Calculated properties

Within B2GP-PLYP-D3(BJ)//ωB97X-D3(BJ), the gas-phase dissociative electron attachment e⁻ + Si(NMe2)3(OiPr) → Si(NMe2)3 + OiPr⁻ (remark: not checked against measurements) is found to have a thermochemical threshold at 0 K of 3.51 eV.